r2SCAN gives Hf3TlB5 (P-6m2) a density of 12.05 g/cm³, an energy above competing phases of 29 meV/atom, a cohesive energy of 6.68 eV/atom and a states at Fermi level of 0.25 per eV per atom.

r²SCAN+rVV10 predicts that ordered TaGa2.5Al0.5 (I-4m2) has a bulk modulus of 143 GPa.

r2SCAN predicts that the ordered Ge0.25Si0.75O2(22-1) surface (Cc) (remark: perhaps lowered by a distortion) has a surface energy of 1.78 J/m2.

PBEsol gives ScHf2Ti6N11 (C2/m) a volume of 10.9 Å³/atom.

the study of adsorption in HSE06+D4 (starting from r²SCAN's structures) predicts that the corundum-type Cr2O3(01-12) surface has an adsorption energy of H by HSE06+D4 of -0.16 eV.

r2SCAN predicts that the (211) surface of MgPtSn (F-43m) has a surface energy of 1.17 J/m2.

HSE06 predicts that Cs2Ti6O13 (C2/m) (without spin polarization) has a volume of 13.4 Å³/atom.

evGW0 from r²SCAN predicts that LaHfTaO6 (Pna2_1) has a least direct gap by evGW0 of 6.76 eV.